Al₃Ti (I4/mmm, no. 139), Os_Ti defect, chemical potentials bounded by the elemental phases or spontaneous vacancy formation, competing compounds not considered | r2SCAN (remark: not checked against measurements) | solution energy of Os under Ti-rich conditions, relative to bulk Os 0.52 eV | solution energy of Os under Al-rich conditions, relative to bulk Os -1.22 eV